DFT results

ErFe2Si2 (I4/mmm, no. 139), +2% biaxial (001) strain at constant perpendicular cell length | MS-B86bl (remark: doubtful) | DOS near EF (about ±0.2 eV): 1.499 states/eV per atom | spin polarization around the Fermi energy: -58.52 % | largest single-site spin moment (m_max): 2.598 μ_B
MoSn3S7Se (P3m1, no. 156) | HSE06 (remark: doubtful: it includes the strain energy of another functional's geometry) | heat of formation: -0.4 eV/atom
ScHfN (P-6m2, no. 187) | PBEsol | single-crystal elastic constant C33: 244.2 GPa | single-crystal elastic constant C44: 48.68 GPa | isotropically averaged Drude plasma energy: 2.386 eV | ωp (basal plane): 2.612 eV | intraband plasma energy for polarisation parallel to the c axis: 1.853 eV | direction-averaged ρλ: 28.21 10⁻¹⁶ Ω m²
KTaO3 (Pm-3m), +5.4% shear strain between [001] and [110] | PBEsol (remark: doubtful: two programs disagree under PBEsol) | wavenumber of the lowest-lying optical phonon at the Brillouin zone centre (negative if imaginary): -40.93 cm-1